DFT results

RuSn(110) slab (Pm-3m), d_slab = 9.0 Å / GGA-PBEsol / specific surface energy 1.2 J/m2
CsVS3, (100) film, about 10 Å thick (on the ordered crystal's own axes), with O for the outermost S / HSE / largest local spin magnetic moment μ_spin 1.300 μB
Sc5MoN6 (C2/m) / r²SCAN+SOC / electronic DOS in a window of about ±0.4 eV centered on the Fermi energy 0.379 states/eV per atom
Na2LiRhH6 (Fm-3m) / GGA-PBEsol / mean atomic volume 9 Å^3/atom
Sr5PtAg2 (C2/c), Cd_{Ag} defect, with 25% cadmium / HISS / electronic DOS in a window of about ±0.4 eV centered on the Fermi energy 0.545 states/eV per atom
GdNi2 (Fd-3m), Lu_{Gd} defect, 1 in every 8 substituted / GGA-PBEsol / substitutional energy -0.2 eV
MnNi2 (I41/amd) / HSE / calculated electronic band gap 0.0 eV
MnCu5Ge2 (Amm2) / HSE (remark: not the ground state) / electronic DOS in a window of about ±0.4 eV centered on the Fermi energy 0.213 states/eV per atom / spin polarization near the Fermi level -0.43 % / largest local spin magnetic moment μ_spin 4.273 μB / excess enthalpy over a mechanical mixture of P63/mmc Mn3Ge and P63/mmc Cu3Ge -17.50 meV/atom
RbCaF3(100) slab (P4/mbm), d_slab = 12.5 Å / r²SCAN / CBM depth below vacuum 1.2 eV
Mo3S3I (R-3), neutral S_{i} defect, periodic cell with 28 atoms / r²SCAN / electronic DOS in a window of about ±0.4 eV centered on the Fermi energy 0.459 states/eV per atom
Rh2ZnIn2 (P4/mbm) / SevenNet-l3i5 (machine-learned potential) / VRH shear modulus G 17.75 GPa / Hill-averaged Young's modulus 50.72 GPa / c11 127.5 GPa / c12 121.7 GPa / c13 105.7 GPa / c33 150.3 GPa
SrGe2O5 (P-1) / GGA-PBEsol / ρ_calc 5.415 g/cm^3 / nearest-neighbor distance averaged over all atoms 1.869 Å / cell parameter a 5.563 Å / lattice parameter b 5.644 Å / unit-cell parameter c 6.946 Å / average distance from Sr to its 8 nearest neighbors 2.567 Å
hexagonal GeSb4Te7 (P-3m1), Ir substituting for Ge, 1 in 4 / vdW-DF (remark: doubtful: it includes the strain energy of another functional's geometry) / substitutional energy 1.5 eV
TiZr8 (P6/mmm) / r²SCAN / cell parameter a 8.646 Å / unit-cell parameter c 3.110 Å / ρ_calc 6.415 g/cm^3 / nearest-neighbor distance averaged over all atoms 2.927 Å / average distance from Zr to its 11 nearest neighbors 3.169 Å
Ga4Al3N7 (Cm), In_{Ga} defect (site 4 of 4), 1 in every 8 substituted / r²SCAN+D3(BJ)-ATM / substitutional energy 1.6 eV
YAu6Al (C2/m), (010) surface, 8.6 Å film / GGA-PBEsol / vacuum work function 4.7 eV
La3RhAl3Sn2 (P31m), Sb_{Sn} defect, 1 in every 6 substituted / r²SCAN / electronic DOS in a window of about ±0.4 eV centered on the Fermi energy 0.452 states/eV per atom
Y3Zn2Al7 (R-3m), neutral Zn_{Al} defect (6-fold site), 48 atoms per supercell, pure elements as reference / r²SCAN / formation energy E_f 0.0 eV
La2SnI2 (R-3m), Y substituting for La, 1 in 14 / r²SCAN+rVV10 / substitutional energy 0.3 eV
Cd4STe3 (Pmn2_1), As_{Te} defect (site 2 of 2), with 16.7% arsenic / r²SCAN / calculated largest Eg near the Fermi energy 1.023 eV / calculated electronic gap between occupied and empty levels 0.000 eV
KEuSiS4 (P2_1/m), Ga_{Si} defect, 1 in every 4 substituted / PET-OMat-S (machine-learned potential) / substitutional energy 1.0 eV
Sr3PdCu(100) slab (P2_1/m), d_slab = 14.1 Å / HSE / electronic DOS in a window of about ±0.2 eV centered on the Fermi energy 0.406 states/eV per atom
Mg3CrN4 (Pmn2_1) / PET-OMat-S (machine-learned potential) / K0 124 GPa
MoPt2(100) slab (Immm), d_slab = 5.5 Å / rev-vdW-DF2 / vacuum work function 5.3 eV